DFT results

MACE-MPA-0 (machine-learned potential) run on InPdCu2Sn8 (space group I4/mmm, no. 139) finished: lowest zone-center optical phonon frequency (negative if imaginary) = 42.40 1/cm
PBEsol run on Pd2AuIn (space group P4/mmm, no. 123) finished: DOS within ~0.2 eV of E_F = 0.175 states/eV per atom, Fermi velocity averaged over the Fermi surface = 6.170 10⁵ m/s, G_VRH = 61.80 GPa, modulus of elasticity (Hill average) = 165.1 GPa, elastic constant C11 = 227.7 GPa, elastic constant C12 = 129.2 GPa
PET-OMat-S (machine-learned potential) run on Mg2ScGe (space group P4/mmm) finished: V/N = 20 Å3/atom
PET-OMat-S (machine-learned potential) run on In4PAs3 (space group P-4m2) finished: formation energy from the elements = -0.2 eV atom⁻¹